Calculated properties

Crystal	Symmetry	System	Functional	Remark	Result
interstitial chlorine just below the silicon-terminated (111) surface of CoSi$_2$	-	2.0 Cl atoms/nm², most stable site 2.58 to 5.16 Å deep	rev-vdW-DF2	a whole plane shifted sideways, so it may depend on the slab's size	maximal displacement magnitude among host atoms 0.90 Å; deformation energy E$_{def}$ of the host lattice 3.95 eV
amorphous In-Zn oxide (In:Zn = 1:2)	-	O atom (bonded to 1 In and 3 Zn; 3.32 Å from the defect) at interstitial H (charge -1; as a hydroxyl; nearest metals In at 2.6 Å, Zn at 2.7 Å, In at 2.8 Å, Zn at 2.8 Å and Zn at 2.9 Å)	r2SCAN	not checked against measurements; a learned potential made the glass; metals trap two of the electrons, and in HSE06 such forms are almost never as stable as charge +1; includes a lasting rearrangement of the glass; without the cell's charged background, about 0.2 eV higher per unit of positive charge; with the core hole its sign may differ	O 1s binding energy shift in the initial-state approximation, relative to the O mean in the pristine film 0.43 eV; O 1s binding energy shift in the initial-state approximation, relative to the same atom without the defect 0.01 eV
transition state of the gas-phase reaction Hf(CH3)2Cp2 + SiH(OSiH3)3 → HfH(CH3)2Cp + Si(OSiH3)3(cyclo[CHCHCHCHCH])	-	singlet path; second reactant: a molecular model of a hydride; surface modeled: silica	ωB97X-D3(BJ)	another of the model's groups binds in the highest saddle, which may lie too low	magnitude of ν$_{imag}$ 107 cm⁻¹; length of the additional Hf-O bond between the two reactants 2.40 Å; Mayer bond order of the additional Hf–O bond between the two reactants 0.20; length of the additional Hf-Si bond between the two reactants 3.05 Å; Mayer bond order of the additional Hf–Si bond between the two reactants 0.20; length of the additional C-Si bond between the two reactants 2.65 Å
gaseous CHCl=CHCl	-	name: (Z)-1,2-dichloroethylene	ωB97X-D3(BJ)	-	zero-point vibrational energy (ZPVE) 0.946 eV; lowest vibrational frequency in the harmonic approximation 170 cm⁻¹; max. harmonic vib. freq. 3255 cm⁻¹
hexagonal GeO$_2$	-	Cu$_\text{i}$ defect	HSE06	a lower state may be missing; a less sure level; this method missed its lab check on levels	zero-phonon line energy E$_{ZPL}$ for capture of an electron by the defect with charge +2 3.74 eV; reorganisation energy λ for electron capture by a centre of charge +2 1.50 eV; mean energy of the phonons coupled to electron capture by a center of charge +2 53 meV; lower bound on the electron–phonon coupling strength (Huang–Rhys S) for electron capture at defect charge +2 28.2; classical barrier for nonradiative electron capture in the +2 charge state 0.83 eV; photoluminescence peak energy for radiative recombination of a conduction-band electron with the defect in charge state +2 2.24 eV
freestanding ZnO thin film with (10$\bar{1}$0) orientation and 6 cation layers derived from the wurtzite structure (P63mc)	-	2×1 cell, with 2 × (O replaced by NH) on each face per 34 Å² cell	r2SCAN+rVV10	not checked against measurements	surface stress along the 6.46 Å cell edge (tensile positive) -2.27 N/m; transverse surface stress (90° to the 6.46 Å cell axis, tensile > 0) -1.67 N/m; magnitude of the shear component of the surface stress along the 6.46 Å axis 0.01 N/m
the gas-phase dissociative electron attachment e⁻ + EtPO3H2 → PO(OH)2 + C2H5⁻	-	parent molecule: ethylphosphonic acid	r2SCAN-D4//ωB97X-D3(BJ)	not checked against measurements	thermochemical threshold at 0 K 3.92 eV
α-quartz SiO$_2$	No. 154	F$_\text{O}$–V$_\text{Si}$ pair, charge +1	r2SCAN	such values missed their lab check; an unsure alignment	initial-state O 1s core-level binding energy shift relative to the pristine crystal for an atom 2.3 Å from the defect center 3.94 eV; initial-state ΔE$_B$(O 1s), defective minus perfect crystal, for a single atom 2.7 Å from the defect centre (lower signed value of 2 site types there) 1.67 eV; initial-state chemical shift of the oxygen 1s binding energy, referenced to the perfect lattice, for the atom with the higher value of 2 distinct kinds lying 2.7 Å from the centre of the defect 2.03 eV; initial-state O 1s core-level binding energy shift relative to the pristine crystal for an atom 2.8 Å from the defect center 1.17 eV; initial-state O 1s core-level binding energy shift relative to the pristine crystal for an atom 3.0 Å from the defect center 1.29 eV; initial-state O 1s core-level binding energy shift relative to the pristine crystal for an atom 3.1 Å from the defect center 1.29 eV
polar orthorhombic (Pca21) HfO2 with Si on 6.25% of the cation sites	-	(001) film at -1% biaxial strain, one quasi-random Hf30Si2O64 cell, uniform polarization reversal through the tetragonal structure	HSE06 on r2SCAN+rVV10 geometries	not checked against measurements; the tetragonal structure is distorted	activation barrier for ferroelectric switching 48.6 meV per formula unit
interstitial Ru in a-Si:H with 10 at.% H	-	mean over cells' lowest sites	r2SCAN	not checked against measurements; a learned potential made the glass; an electronic state is unsure; charge or spin leaves the guest in some cells	trap level E$_t$ − E$_v$ (+/0) 0.06 eV
zinc-blende InP	No. 216	Mg hopping between interstitial positions, path: the lowest for long-range travel, charge +2	PBEsol	the same calculation in r2SCAN missed its lab check	activation volume for migration (positive when the barrier increases with pressure) 2.1 Å^3; slope of migration energy vs. tensile biaxial strain in the (001) plane -8 meV/%; lower limit over orientations of the slope of hopping barrier versus tensile strain, uniaxial loading along [110] -15 meV/%; max. dE_m/dε over orientations (uniaxial stress ∥ [110], tensile ε > 0) 7 meV/%
Mg-Zr codoped zincblende AlN with 25% and 25% of the cations replaced, respectively	-	stress-free, one quasi-random Al24Mg12Zr12N48 cell	r2SCAN+rVV10	not checked against measurements	lattice parameter a 4.602 Å